formula & space group & system & method & result \\
\hline
Bi1 Cl1 Pb1 S3 & C2/m & - & r2SCAN+rVV10 & magnetic moment 0.00 Bohr magnetons per atom \\
cubic lithium bismuthide & - & temperature: 300, bands: hse06, carriers: electrons, doping: 19 & AMSET without the carriers' screening of phonons (r2SCAN's bands fitted to HSE06's, with spin-orbit coupling) & μn at 300 K from AMSET 105 cm²/Vs; μe (AMSET, 300 K, second-best axis) 105 cm²/Vs; relative contribution of polar optical phonons to electron scattering in the pure crystal at 300 K 98 %; electron POP scattering rate at 300 K (undoped crystal) 49.5 per ps; AMSET-calculated mobility at 300 K for an electron concentration of 10¹⁹ cm⁻³ 80 cm²/Vs; electrical conductivity σ calculated with AMSET for 10¹⁹ cm⁻³ electron doping at 300 K 128 S/cm \\
NaMgBr3 & R-3 & - & r2SCAN+rVV10 & bulk modulus 28 GPa \\
YSnGe & Cmcm & - & rev-vdW-DF2 & volume 23.6 Å³ per atom \\
Cs6SCl & C2/m & - & vdW-DF3-opt2 & mass per unit volume 2.61 g/cc; energy relative to the most stable decomposition products 62 meV per atom; density of states at the Fermi energy 0.54 per eV per atom \\
Be2 H1 P1 & P2₁/c & - & r2SCAN+rVV10 & magnetic moment 0.00 Bohr magnetons per atom \\
boron monosulfide (BS) & P3̄m1 & carriers: electrons & a thermal average over PBEsol's bands (fitted to HSE06's) & m*_cond (electrons, HSE06 bands) 0.437 m_0 \\
Pt1 Sb1 Se1(100) slab & P2₁3 & - & DFT (LDA) & WF 4.90 eV \\